First-principles data

| crystal | space group | functional | remark | magnetic moment [μ_B/atom] |
|---|---|---|---|---|
| rhombohedral Sm₂Rh₁₅ | R-3m | GGA-PBE | 4f moments left out | 0.00 |